Calculated properties

compound, space group, system, theory, remark, result
Li9PN2, R-3m, -, r2SCAN+D3(BJ), -, harmonic mean of the directional hole effective masses 1.111 m₀
LiBiO3, R-3, -, PBE, -, harmonic mean of the directional hole effective masses 3.429 m₀
MgZnBr3Cl, P-1, -, PBE+D3(BJ), doubtful, harmonic mean of the directional hole effective masses 1.242 m₀
K2TeO3, P-3, -, PBE, -, harmonic mean of the directional hole effective masses 2.139 m₀
NaY2CuS4, Cmcm, -, PBE, -, harmonic mean of the directional hole effective masses 0.677 m₀
Al6P2As3Sb, Cm, -, PBE, -, harmonic mean of the directional hole effective masses 0.292 m₀; VRH shear modulus G 38.41 GPa; Young's modulus E in the Hill approximation 96.94 GPa; ν_VRH 0.262; HV (empirical estimate) 5.801 GPa
MgH2WO5, P-1, -, PBE, doubtful, harmonic mean of the directional hole effective masses 7.157 m₀
ordered Ba0.5Ca0.5Cu2O2, I-4m2, -, r2SCAN, -, harmonic mean of the directional hole effective masses 3.693 m₀
ordered ZnGe0.5Sn0.25Si0.25N2, P1, -, PBEsol, -, harmonic mean of the directional hole effective masses 0.499 m₀
AsSbI6, R3, "two-dimensional (2D) nanosheet, 1 layer", PBE+D3(BJ), -, harmonic mean of the directional hole effective masses 1.116 m₀
BN, Fmm2, "two-dimensional (2D) nanosheet, 3 layers", LDA, doubtful: this method may have relaxed the cell to another structure than the given one, harmonic mean of the directional hole effective masses 0.932 m₀
MgHgZnTe3, P3m1, -, PBE+D3(BJ), -, harmonic mean of the directional hole effective masses 0.145 m₀
In2GaAl3Sb2As4, Cm, -, PBEsol, -, harmonic mean of the directional hole effective masses 0.092 m₀; In2GaAl3Sb6–In2GaAl3As6 mixing energy (Cm endmembers as reference) 10.31 meV/atom
ordered AlSb0.75As0.25, P-43m, -, LDA, -, harmonic mean of the directional hole effective masses 0.154 m₀
ordered In0.5Ga0.5N, Pmc21, -, GLLB-SC, -, harmonic mean of the directional hole effective masses 0.327 m₀
ordered Zn2Sn0.5Si0.5O4, F-43m, -, r2SCAN, doubtful: two programs disagree under PBEsol, harmonic mean of the directional hole effective masses 2.373 m₀
MoSeTe, P63mc, -, rev-vdW-DF2, -, harmonic mean of the directional hole effective masses 1.160 m₀
ordered LaBr0.5Cl2.5, Pm, -, PBE, doubtful, harmonic mean of the directional hole effective masses 1.127 m₀
HfGeSi2O8, Pmmm, -, PBE, -, harmonic mean of the directional hole effective masses 1.766 m₀; VRH shear modulus G 130.2 GPa; Young's modulus E in the Hill approximation 327.6 GPa; highest zone-center phonon frequency of the computed cell 913.0 cm-1; ν_VRH 0.258; polycrystalline P-wave velocity 8.048 km/s
WSSe, Imm2, "two-dimensional (2D) nanosheet, 2 layers", r2SCAN+rVV10, -, harmonic mean of the directional hole effective masses 0.992 m₀
HfTiSi8C10, Cm, -, GFN1-xTB (tight binding), doubtful, harmonic mean of the directional hole effective masses 1.724 m₀
ZrAsBr, P3m1, -, LDA, doubtful, harmonic mean of the directional hole effective masses 1.091 m₀
RuAsP, Pmn21, -, r2SCAN, -, harmonic mean of the directional hole effective masses 0.902 m₀
Sc2Te3, R-3m, "two-dimensional (2D) nanosheet, 1 layer", PBE+D3(BJ), -, harmonic mean of the directional hole effective masses 0.160 m₀
ordered W0.5Mo0.5O3, Pm, -, rVV10, doubtful, harmonic mean of the directional hole effective masses 1.778 m₀
HfWO5, Pm, -, PBEsol, -, harmonic mean of the directional hole effective masses 2.155 m₀
WTeMo2O12, Imm2, -, PBE, doubtful, harmonic mean of the directional hole effective masses 1.716 m₀
GeSb2STe3, R3m, -, r2SCAN+rVV10, -, harmonic mean of the directional hole effective masses 0.110 m₀
LaY5Nb2O14, C2/m, -, r2SCAN, -, harmonic mean of the directional hole effective masses 1.995 m₀
Cd2ZnTe3, C2, -, PBEsol, -, harmonic mean of the directional hole effective masses 0.179 m₀; VRH shear modulus G 16.83 GPa; Young's modulus E in the Hill approximation 44.78 GPa; ν_VRH 0.330; polycrystalline P-wave velocity 3.373 km/s; isotropic aggregate VS 1.698 km/s
ordered Cd0.75Hg0.25Cl1.25Br0.75, Cm, -, PBE+D3(BJ), doubtful, harmonic mean of the directional hole effective masses 1.368 m₀
ordered SnS1.5Se0.5, Cm, "two-dimensional (2D) nanosheet, 3 layers", r2SCAN+D3(BJ), doubtful, harmonic mean of the directional hole effective masses 0.480 m₀